DFT results

Formula	Case	Method	Remark	log stability constant (log₁₀ K) at 25 °C
[Al(H2O)6]³⁺(aq) + C4H5NO4²⁻(aq) ⇌ [Al(C4H5NO4)(H2O)3]⁺(aq) + 3 H2O	ligand, in any protonation state: iminodiacetate	ωB97M-V/C-PCM//B3LYP-D4 with no outer waters	the same calculation in ωB97M-V/SMD missed its lab check	44.7